Calculated properties

compound & space group & case & functional & remark & substitution energy E$_{sub}$ [eV] \\
\hline
tetragonal Mg$_{4}$Ag$_{3}$Ga & P4/mmm & Cd replacing Ag (CdAg) (site 2 of 2), sublattice concentration 1/12 & optB86b-vdW & doubtful: it includes the strain energy of another functional's geometry & 0.32 \\
tetragonal Mn$_{2}$Ir$_{2}$Co$_{2}$GaSi & P$\bar{4}$m2 & In replacing Ga (InGa), sublattice concentration 1/4 & DFT (PBEsol) & - & 1.20 \\
tetragonal ordered Ta$_{0.5}$Nb$_{0.5}$Ru$_{2}$Rh & P4/mmm & W replacing Nb (WNb), sublattice concentration 1/4 & HSE06 hybrid DFT & - & 0.74 \\
In3AsSb2 & P-4m2 & Sn substituting for In (site 3 of 4), 1 in 12 & DFT (PBEsol) & doubtful & 0.54 \\